Simulation summary

Ba2Ni4CuSi4 (C2/m) | r²SCAN | C46 -12.2 GPa
C<sub>4</sub>H<sub>9</sub>NO (P2<sub>1</sub>/c, No. 14) | r2SCAN+rVV10 | C44 6.6 GPa | C55 9.0 GPa | C66 11.2 GPa | C15 -3.4 GPa | C25 0.6 GPa | C35 -10.1 GPa
Ti<sub>3</sub>Cu<sub>2</sub>In<sub>3</sub> (P-62m, No. 189) | r²SCAN | C11 197 GPa | C12 65.6 GPa | C13 80.8 GPa | C33 154 GPa | C44 80.8 GPa
In4Sb2S9 (P-3c1) | r²SCAN | C11 112 GPa | C12 64.8 GPa | C13 56.5 GPa | C33 108 GPa | C44 24.8 GPa | C14 -0.6 GPa
La<sub>2</sub>Au<sub>4</sub>GeBi (P-3m1, No. 164) | r²SCAN | C11 110 GPa | C12 89.3 GPa | C13 64.2 GPa | C33 95.2 GPa | C44 21.3 GPa | C14 -0.5 GPa
Li<sub>6</sub>Zr<sub>6</sub>HCl<sub>18</sub> (P1, No. 1) | r²SCAN | C45 0.1 GPa | C46 1.5 GPa | C56 0.9 GPa
Y<sub>4</sub>RuAg<sub>3</sub> (P4/mmm, No. 123) | r²SCAN | C11 127 GPa | C12 55.5 GPa | C13 63.6 GPa | C33 107 GPa | C44 34.8 GPa | C66 30.5 GPa
Ta7Ir (Pm-3) | r²SCAN | C11 390 GPa | C12 149 GPa | C44 84.2 GPa